Computed values

- polar orthorhombic HfO2 (space group Pca2_1) with 6.25% of the cations replaced by Gd and 3.12% of the anions replaced by F, zero pressure, one Hf30Gd2O62F2 SQS: r²SCAN+rVV10 effective coordination number of F 2.9, mean bond length of F 2.211 Å
- polar orthorhombic HfO2 (space group Pca2_1) with 12.5% of the cations replaced by Y and 6.25% of the anions replaced by F, zero pressure, one Hf28Y4O60F4 SQS: r²SCAN+rVV10 effective coordination number of F 2.9, mean bond length of F 2.221 Å